With RPBE//r²SCAN+rVV10, we obtain for the etch step (*Si)2(*SiH)SiF + HF(g) + H2O(g) → (*Si)(*SiH)SiF2 + *SiH + H2O(g) (HF breaking the Si-Si back bond, with H2O as the proton's relay) on Si(100)-(2×1), with one H on each dimer atom (1.18 nm² cell) (remark: r2SCAN+rVV10 missed its lab check on barriers; a higher saddle may lie on the way; the saddle covers only a later part of the step; the saddle covers only part of the step) a reverse barrier from the adsorbed products of 1.53 eV. With ωB97M-V//r²SCAN+rVV10, we obtain for the reaction O-SiMe3* + Hf(NEtMe)4 → O-Hf(NEtMe)3* + SiMe3(NEtMe) (inhibitor's displacement; following O-H* + SiMe3(NMe2) → O-SiMe3* + HNMe2; the grafted Si is bonded to one O of the surface) on α-cristobalite SiO2(101) with single silanols (one OH per surface Si) at 4.9 per nm² (in-plane supercell area 1.63 nm²) (remark: not checked against measurements; a higher saddle may lie on the way; other bonds change too) a reverse barrier from the adsorbed products of 2.07 eV.